Calculated properties

Within HSE, O_i point defect near the interface of a-Al2O3 on a-SiO2 (0.3 Å into the amorphous SiO2 from interface 2, bonded to 1 Al + 1 O + 1 Si at charge 0, bonded to 3 Al at charge -2) (remark: one site in one model; a metastable level; its depth differs with its charge; this method missed its lab check) is found to have a (0/-1) charge transition level above the VBM of amorphous Al2O3 of 2.20 eV, an Ec − E(0/-1), amorphous Al2O3 of 3.24 eV, a (0/-1) charge transition level above the VBM of amorphous SiO2 of 2.68 eV, an Ec − E(0/-1), amorphous SiO2 of 4.79 eV, a (-1/-2) charge transition level above the VBM of amorphous Al2O3 of 1.62 eV and an Ec − E(-1/-2), amorphous Al2O3 of 3.82 eV.